Bi$_{2}$AgNa$_{3}$O$_{6}$ (space group C2) by r²SCAN → cohesive energy 3.59 eV/atom
PdFeOCl$_{3}$ (space group P2$_{1}$/m) by r²SCAN+U+rVV10 → energy of formation -1.0 eV per atom
BeLi$_{3}$RbO$_{3}$ (space group Aem2) by HSE06 → computed least direct gap 6.22 eV
BeCo$_{2}$Re$_{2}$Si (space group Cmcm) by r²SCAN → volume 11 Å³ per atom